Simulation summary

## CdInSbS(11-20) slab (R3m, rhombohedral), 4.4 Å thick layer
HSEsol results
calculated energy band gap: 2.59 eV